Calculated properties

r²SCAN+rVV10 on rescaled PBEsol geometries predicts that adsorbed atomic I on the (111) surface of Cu (Fm-3m) (unreconstructed, with the B step (close-packed, with a triangular microfacet), on the vicinal (332) surface with terraces 11.7 Å wide, one I per 7.6 Å of step) (remark: this method missed its lab check) has a step-edge binding energy Eb (most favourable terrace site to most favourable step site, positive for attraction to the step) of 0.21 eV, a shift in step-edge energy per unit length for terrace-to-step transfer of iodine of -27 meV/Å, a base-10 logarithm of the occupation of the most favourable step site relative to the most favourable terrace site (dilute Boltzmann approximation, 25 °C) of 3.5, a base-10 logarithm of the occupation of the most favourable step site relative to the most favourable terrace site (dilute Boltzmann approximation, 200 °C) of 2.2 and a base-10 logarithm of the occupation of the most favourable step site relative to the most favourable terrace site (dilute Boltzmann approximation, 400 °C) of 1.5.